Computed values

| Crystal | Space group | Theory | Result |
|---|---|---|---|
| trigonal BaPb2S3 (barium lead sulfide) | No. 164 | r2SCAN+rVV10 | average effective mass of the heavier carrier 0.50 m_e |
| TbNi2In | Fm-3m | DFT (r2SCAN) | atomic volume 16.9 Å³/atom |